formula & symmetry & system & theory & remark & defect formation enthalpy ΔHf [eV] \\
\hline
Ti2PdN & #166 & neutral N monovacancy, 28-atom supercell, referenced to the pure elements & r2SCAN+SOC & doubtful: it includes the strain energy of another functional's geometry & 4.54 \\
HfSnS2Te2 & #164 & neutral S monovacancy, 24-atom supercell, referenced to the pure elements & PET-OMAD-S (machine-learned potential) & doubtful: it includes the strain energy of another functional's geometry & 1.61 \\
TaWMo2 & #123 & neutral Ta on the W site, 32-atom supercell, referenced to the pure elements & PBEsol & - & -0.35 \\
AuAg6In2 & #12 & neutral Ag on the In site, 36-atom supercell, referenced to the pure elements & SOGGA & doubtful: it includes the strain energy of another functional's geometry & 0.52 \\